Within DFT (r2SCAN), an O atom (bonded to 3 In and 1 Zn; 3.12 Å from the defect) at an O vacancy (charge 0; the missing O was bonded to 3 In; nearest metals In at 1.9 Å, In at 2.0 Å, In at 2.5 Å, Zn at 3.0 Å and Zn at 3.1 Å) in amorphous indium zinc oxide with an atomic In:Zn ratio of 2:1 (remark: such values missed their lab check; a learned potential made the glass) is found to have a ¹⁷O quadrupole coupling C_Q (eQV_zz/h) of 4.87 MHz and a η_Q of 0.24.
An O atom (bonded to 1 In, 1 Ga and 1 Zn; 3.59 Å from the defect) at interstitial H (charge +1; as a hydroxyl; nearest metals In at 2.6 Å, In at 2.7 Å, Ga at 2.7 Å, In at 2.8 Å and In at 3.0 Å) in a-InGaZnO (In:Ga:Zn = 2:1:2) was studied in LAK on r²SCAN geometries (remark: such values missed their lab check; a learned potential made the glass), where its ¹⁷O quadrupole coupling C_Q (eQV_zz/h) equals 5.49 MHz.
An O atom (bonded to 4 Zn; 3.16 Å from the defect) at an O vacancy (charge +2; the missing O was bonded to 2 In and 2 Zn; nearest metals Zn at 2.3 Å, Zn at 2.4 Å, In at 2.4 Å, In at 2.7 Å and Zn at 2.9 Å) in amorphous indium zinc oxide with an atomic In:Zn ratio of 1:5 was studied in HSE06 on r²SCAN geometries (remark: such values missed their lab check; a learned potential made the glass), where its ¹⁷O quadrupole coupling C_Q (eQV_zz/h) equals 3.03 MHz.
An O atom (bonded to 4 In; 3.62 Å from the defect) at interstitial H (charge +1; as a hydroxyl; nearest metals Ga at 2.4 Å, In at 2.6 Å, Ga at 2.9 Å, In at 2.9 Å and In at 3.1 Å) in amorphous indium gallium oxide with an atomic In:Ga ratio of 2:1 was studied in LAK on r²SCAN geometries (remark: such values missed their lab check; a learned potential made the glass), where its ¹⁷O quadrupole coupling C_Q (eQV_zz/h) equals -2.39 MHz.
An O atom (neighbours Zn at 1.95 Å (which has 4 O), Zn at 1.97 Å (4 O), In at 2.14 Å (5 O), In at 2.28 Å (4 O); 3.15 Å from the defect) at an O vacancy (charge 0; the missing O was bonded to 3 In and 1 Zn; nearest metals In at 2.0 Å, Zn at 2.4 Å, In at 2.5 Å, In at 2.5 Å and In at 3.0 Å) in amorphous In-Ga-Zn oxide (In:Ga:Zn = 1:3:6) was studied in DFT (r2SCAN) (remark: such values missed their lab check; a learned potential made the glass; it may ionize in a larger cell), where its ¹⁷O quadrupole coupling C_Q (eQV_zz/h) equals 2.22 MHz and its η_Q equals 0.50.
Within DFT (r2SCAN), an O atom (bonded to 4 Zn; 2.65 Å from the defect) at an O vacancy (charge +2; the missing O was bonded to 2 In and 2 Zn; nearest metals In at 2.4 Å, In at 2.4 Å, Zn at 2.5 Å, Zn at 2.5 Å and Zn at 2.8 Å) in amorphous indium zinc oxide with an atomic In:Zn ratio of 1:2 (remark: such values missed their lab check; a learned potential made the glass; includes a lasting rearrangement of the glass) is found to have a ¹⁷O quadrupole coupling C_Q (eQV_zz/h) of -1.43 MHz and a η_Q of 0.76.
An O atom (bonded to 3 Ga; to 2 Ga without the defect; 3.27 Å from the defect) at an O vacancy holding two H (charge 0; as two H on metals; the missing O was bonded to 3 Ga; nearest metals Ga at 1.6 Å, Ga at 2.0 Å, Ga at 2.1 Å, Ga at 3.0 Å and Ga at 3.6 Å) in amorphous-phase Ga2O3 was studied in DFT (r2SCAN) (remark: such values missed their lab check; a learned potential made the glass), where its ¹⁷O quadrupole coupling C_Q (eQV_zz/h) equals 4.65 MHz and its η_Q equals 0.89.
An O atom (bonded to 1 In, 1 Ga and 1 Zn; 2.35 Å from the defect) at interstitial H (charge +1; as a hydroxyl; nearest metals Ga at 2.5 Å, Ga at 2.5 Å, Ga at 3.3 Å, Zn at 3.4 Å and Ga at 3.5 Å) in amorphous In-Ga-Zn oxide (In:Ga:Zn = 1:3:2) was studied in HSE06 on r²SCAN geometries (remark: such values missed their lab check; a learned potential made the glass), where its ¹⁷O quadrupole coupling C_Q (eQV_zz/h) equals 4.71 MHz.